{"compound": "orthorhombic MgSiN2", "space_group": "Pna21, no. 33", "system": "(100)-oriented surface, thickness t = 8.0 Å", "method": "LDA", "ionisation energy [eV]": 5.08}
{"compound": "tetragonal Ba2FeTaO6", "space_group": "P4/mmm, no. 123", "method": "LAK", "density of electronic states g(E) within roughly 0.4 eV on either side of the Fermi level [states/eV per atom]": 0.081, "spin polarisation of the electronic states near the Fermi level [%]": -46.76, "maximum spin magnetic moment on a single atom [μ_B]": 4.088}